Simulation summary

Co$_{6}$Rh in C2/m, no. 12 / GGA-PBEsol / net spin moment 1.49 Bohr magnetons per atom
MnRu$_{5}$Si$_{4}$ in P4/mmm, no. 123 / r²SCAN (remark: not the ground state) / net spin moment 0.38 Bohr magnetons per atom
FeIr$_{8}$ in I4/mmm, no. 139 / r²SCAN / net spin moment 0.22 Bohr magnetons per atom
SrMnIrAs2 in F222 / optPBE-vdW / net spin moment 0.00 Bohr magnetons per atom
Fe$_{2}$NiB in I-4, no. 82, -0.5% uniaxial deformation along [001] / r²SCAN / net spin moment 1.38 Bohr magnetons per atom
Ba2CaRuSe6 in I4/m, +2.4% biaxial strain in the (001) plane / DFT-LDA / net spin moment 0.09 Bohr magnetons per atom
SrMnSn in P4/nmm, no. 129, at p = 1 GPa / r²SCAN / net spin moment 0.00 Bohr magnetons per atom
FeIr$_{3}$ in Pm-3m, no. 221 / MS2 (remark: doubtful: the cell isn't fully relaxed) / net spin moment 0.79 Bohr magnetons per atom
MgV$_{2}$O$_{4}$ in I4$_{1}$/amd, no. 141, at p = 2.5 GPa / CAM-B3LYP / net spin moment 0.00 Bohr magnetons per atom
HfVO$_{4}$ in I4$_{1}$md, no. 109, +1.5% uniaxial deformation along [100] / r²SCAN / net spin moment 0.17 Bohr magnetons per atom
Fe2CoCuB4 in Imm2 / GGA-PBEsol / net spin moment 0.19 Bohr magnetons per atom
ScFeC2 in Amm2, +1.6% biaxial strain in the (001) plane / r²SCAN / net spin moment 0.40 Bohr magnetons per atom